Calculated properties

[r²SCAN] V_O defect in the interface region of a-ZrO2 on a-SiO2, 0.3 Å into the amorphous ZrO2 from interface 1, total charge +2, reaction: H in the O vacancy + H on a nearby anion → the vacancy + H2 (remark: one path at one site in one model; the reactants have a lower arrangement; only H's modes are counted; not checked against measurements): ΔE_ZPE‡ (forward, H) = -0.148 eV, zero-point energy correction to the forward activation energy, with deuterium = -0.104 eV, zero-point contribution to the barrier of the back reaction with hydrogen = -0.004 eV, zero-point shift of the backward barrier, ²H = -0.003 eV, ZPE(final state) − ZPE(initial state), H isotope = -0.144 eV, ZPE correction to the reaction energy (D) = -0.102 eV
[r²SCAN] V_O defect in the interface region of a-HfO2 on a-InGaZn4O7, 0.8 Å into the amorphous HfO2 from interface 2, total charge +2, reaction: H in the O vacancy + H on a nearby anion → the vacancy + H2 (remark: one path at one site in one model; the reactants have a lower arrangement; the products have a lower arrangement; only H's modes are counted, with one too many at the saddle; not checked against measurements): ΔE_ZPE‡ (forward, H) = -0.082 eV, zero-point energy correction to the forward activation energy, with deuterium = -0.058 eV, zero-point contribution to the barrier of the back reaction with hydrogen = -0.054 eV, zero-point shift of the backward barrier, ²H = -0.038 eV, ZPE(final state) − ZPE(initial state), H isotope = -0.028 eV, ZPE correction to the reaction energy (D) = -0.020 eV